Calculated properties

## DyRh2PtB (space group P4/mmm)
PET-OMat-S (machine-learned potential) results
minimum optical phonon frequency ω<sub>min</sub> at the Γ point (imaginary modes negative): 81.66 cm^-1

## WP2 (space group Cmc21), -2% biaxial strain in the (100) plane
HSE06 results
electronic density of states near the Fermi level (within about 0.2 eV): 0.151 states/eV per atom
energy difference ΔE with respect to the unstrained lattice: 18.05 meV atom⁻¹
average in-plane stress (tensile positive): -10.04 GPa

## NbZr<sub>3</sub>CN<sub>3</sub> (space group Pmm2, no. 25)
AM05 results
remark: doubtful: the k-mesh, or the interpolation on it, may be too coarse
electronic density of states near the Fermi level (within about 0.2 eV): 0.329 states/eV per atom

## Cd<sub>2</sub>Mg<sub>3</sub>ZnS<sub>2</sub>Se<sub>4</sub> (space group P1, no. 1)
HSE06 results
crystallographic density D<sub>x</sub>: 4.045 g/cm^3
mean distance to the closest neighbouring atom: 2.468 angstrom
cell length a: 7.188 angstrom
lattice parameter b: 7.197 angstrom
unit-cell parameter c: 7.207 angstrom
mean interatomic distance between zinc and its 4 nearest neighbouring atoms: 2.456 angstrom

## Au<sub>3</sub>Ag<sub>2</sub>In (space group P-6m2, no. 187)
PBEsol results
V/N: 17.7 Å³/atom

## TiMoC (space group Cm, no. 8)
OFR2 results
electronic density of states near the Fermi level (within about 0.2 eV): 0.474 states/eV per atom

## Cd<sub>2</sub>HgSe<sub>3</sub> (space group Cc, no. 9), ε<sub>biax</sub> = +0.75% in the (001) plane
HSE06 results
V/N: 29.5 Å³/atom

## TaSi2C3 (space group P3m1), on the lattice of TiSi2C3
TM results
electronic density of states near the Fermi level (within about 0.2 eV): 0.374 states/eV per atom

## Ge<sub>5</sub>Sn<sub>3</sub> (space group P-4m2, no. 115)
rSCAN results
remark: doubtful: it includes the strain energy of another functional's geometry
heat of formation: 0.08 eV per atom

## Cs2TiF4Cl2 (space group C2/m), at 3 GPa
LDA results
V/N: 18.7 Å³/atom

## K2HgSiSe4 (space group I-42m), +1.2% uniaxial strain along [001]
PET-MAD-S 1.6 (machine-learned potential) results
V/N: 27.8 Å³/atom

## AlGa3P4 (space group P3m1)
PET-MAD-S 1.6+D3(BJ) (machine-learned potential) results
remark: without LO-TO splitting
top zone-centre optical mode: 459 cm^-1